Computed values

## ordered VGe0.5Sn0.5 (space group Pmm2, orthorhombic)
DFT-PBEsol results
ΔHf: 0.14 eV per atom

## MgTaPd6 (space group P4/mmm, tetragonal)
optB86b-vdW results
ΔHf: -0.56 eV per atom

## Sc2NiAl8 (space group P4/mmm)
DFT (LDA) results
ΔHf: -0.52 eV per atom

## Li2TlAsBr6 (space group R-3, rhombohedral)
r2SCAN+SOC results
ΔHf: -1.16 eV per atom